At the hybrid DFT (HSE06) level, BaP (#187) (on the lattice of CaP) shows a near-Fermi-level density of states (DOS, window half-width ≈ 0.2 eV) of 0.044 states/eV per atom.

At the DFT (r2SCAN) level, YbIn2Sb2 (#164) (remark: doubtful) shows a near-Fermi-level density of states (DOS, window half-width ≈ 0.2 eV) of 1.213 states/eV per atom.

At the DFT (r2SCAN) level, Ti2Mo2C3 (#12) shows a near-Fermi-level density of states (DOS, window half-width ≈ 0.2 eV) of 0.362 states/eV per atom.

According to DFT (PBEsol), LiAg2Al (#225) (on the lattice of YAg2Al) has a near-Fermi-level density of states (DOS, window half-width ≈ 0.2 eV) of 0.320 states/eV per atom, a ⟨v_F⟩ of 11.06 10⁵ m/s, a Drude plasma energy ħω_p averaged over directions of 7.457 eV and a ⟨ρλ⟩ (orientational average) of 10.10 10⁻¹⁶ Ω m².

According to DFT (r2SCAN), LaAu2ZnSi2 (#164) has a near-Fermi-level density of states (DOS, window half-width ≈ 0.2 eV) of 0.389 states/eV per atom, a Drude plasma energy ħω_p averaged over directions of 4.340 eV, an in-plane Drude plasma frequency of 4.341 eV, a Drude plasma frequency for light polarized along c of 4.337 eV, a ⟨ρλ⟩ (orientational average) of 16.69 10⁻¹⁶ Ω m² and a product of resistivity and electron mean free path in the ab plane of 16.87 10⁻¹⁶ Ω m².

According to DFT (LDA), ordered Zr0.25Hf0.75C (#65) (on the lattice of ZrTa3C4) has a near-Fermi-level density of states (DOS, window half-width ≈ 0.2 eV) of 0.139 states/eV per atom.

At the DFT (r2SCAN) level, LaCeIr2Ga6 (#38) (+1% biaxial strain in the (001) plane) shows a near-Fermi-level density of states (DOS, window half-width ≈ 0.2 eV) of 0.909 states/eV per atom, an energy difference ΔE with respect to the unstrained lattice of 1.219 meV per atom and a mean in-plane stress (negative in compression) of 0.888 GPa.

According to DFT (PBEsol), Ti6Zn2As (#189) has a near-Fermi-level density of states (DOS, window half-width ≈ 0.2 eV) of 1.031 states/eV per atom, an isotropic shear modulus μ (Hill approximation) of 70.53 GPa, a VRH Young's modulus of 179.7 GPa, a C11 of 221.2 GPa, a C12 of 80.86 GPa and a C13 of 98.93 GPa.

According to hybrid DFT (HSE06), Ti4WRu (#123) has a near-Fermi-level density of states (DOS, window half-width ≈ 0.2 eV) of 1.111 states/eV per atom.

According to DFT (LDA), LaO2 (#2) has a near-Fermi-level density of states (DOS, window half-width ≈ 0.2 eV) of 0.747 states/eV per atom.

According to TPSS, Y2ZrN3 (#139) has a near-Fermi-level density of states (DOS, window half-width ≈ 0.2 eV) of 0.187 states/eV per atom.

At the DFT (r2SCAN) level, Zn3RhGa2 (#71) shows a near-Fermi-level density of states (DOS, window half-width ≈ 0.2 eV) of 0.327 states/eV per atom.

According to DFT (PBEsol), indium bismuthide (#129) (+2.4% biaxial strain in the (001) plane) (remark: doubtful) has a near-Fermi-level density of states (DOS, window half-width ≈ 0.2 eV) of 0.374 states/eV per atom and an energy difference ΔE with respect to the unstrained lattice of 5.923 meV per atom.

According to optB86b-vdW, BaZnAl3 (#119) has a near-Fermi-level density of states (DOS, window half-width ≈ 0.2 eV) of 0.362 states/eV per atom.

At the hybrid DFT (HSE06) level, LiMoOsAl (#216) (+1.2% biaxial strain in the (001) plane) shows a near-Fermi-level density of states (DOS, window half-width ≈ 0.2 eV) of 0.052 states/eV per atom, an energy difference ΔE with respect to the unstrained lattice of 3.504 meV per atom and a mean in-plane stress (negative in compression) of 3.498 GPa.

According to DFT (PBEsol), AlB2-type zirconium diboride (+2.25% shear strain between [11-20] and [1-100]) has a near-Fermi-level density of states (DOS, window half-width ≈ 0.2 eV) of 0.102 states/eV per atom, an energy difference ΔE with respect to the unstrained lattice of 4.316 meV per atom and a shear stress of 6.086 GPa.

According to DFT (PBEsol), NbCu2Ag (#123) has a near-Fermi-level density of states (DOS, window half-width ≈ 0.2 eV) of 0.609 states/eV per atom, a ⟨v_F⟩ of 4.695 10⁵ m/s, an isotropic shear modulus μ (Hill approximation) of 48.35 GPa, a VRH Young's modulus of 131.4 GPa, a C11 of 237.2 GPa and a C12 of 105.4 GPa.

At the r2SCAN+rVV10+SOC level, Cu2CdPbS2Se2 (#5) shows a near-Fermi-level density of states (DOS, window half-width ≈ 0.2 eV) of 0.179 states/eV per atom.

According to DFT (LDA), HfZr3CN3 (#221) has a near-Fermi-level density of states (DOS, window half-width ≈ 0.2 eV) of 0.278 states/eV per atom, an isotropic shear modulus μ (Hill approximation) of 177.9 GPa, a VRH Young's modulus of 440.7 GPa, a C11 of 616.3 GPa, a C12 of 113.3 GPa and a C44 of 140.7 GPa.

According to hybrid DFT (HSE06), Sc2InS (#160) has a near-Fermi-level density of states (DOS, window half-width ≈ 0.2 eV) of 0.377 states/eV per atom.

At the vdW-DF-C09 level, CSi3 (R-3m) shows a near-Fermi-level density of states (DOS, window half-width ≈ 0.2 eV) of 0.198 states/eV per atom.

At the DFT (r2SCAN) level, Ti3AgN (#194) shows a near-Fermi-level density of states (DOS, window half-width ≈ 0.2 eV) of 0.799 states/eV per atom.

At the TM level, LuMo5 (#123) (+1% uniaxial strain along [100]) shows a near-Fermi-level density of states (DOS, window half-width ≈ 0.2 eV) of 0.761 states/eV per atom, an energy difference ΔE with respect to the unstrained lattice of 1.569 meV per atom and a uniaxial stress (tension positive) of 2.929 GPa.

At the WC level, L12 Au3Cu (remark: doubtful: the k-mesh, or the interpolation on it, may be too coarse) shows a near-Fermi-level density of states (DOS, window half-width ≈ 0.2 eV) of 0.331 states/eV per atom and a ⟨v_F⟩ of 8.230 10⁵ m/s.